Simulation summary

- FeIn2Cu3S6 (C2): HSE06 (remark: not the ground state) largest spin moment on one atom 3.809 μB
- VS2 (P6_3mc): HSEsol largest spin moment on one atom 1.101 μB
- Fe2Ga2S5 (P-3m1), +2.4% uniaxial strain along [11-20], other dimensions held: rMS-RPBEl (remark: not the ground state) largest spin moment on one atom 3.528 μB
- NaMnCl3 (R-3): HSE06 largest spin moment on one atom 4.629 μB
- OsHBr6 (C2/m), at a pressure of 2 GPa: r2SCAN+D3(BJ) largest spin moment on one atom 1.593 μB
- RuPbTeO6 (P312), at a pressure of 2.5 GPa: HSE06 largest spin moment on one atom 1.307 μB
- Ga2CoSe4 (I-42m): r2SCAN largest spin moment on one atom 2.384 μB
- MgLu2CoO6 (R-3): r2SCAN+rVV10 largest spin moment on one atom 0.837 μB